Simulation summary

formula  space group  system  theory  γ_surf [J/m2]
(110) VPt surface  P4/mmm  thickness t = 9.4 Å  MEAM (force field)  2.77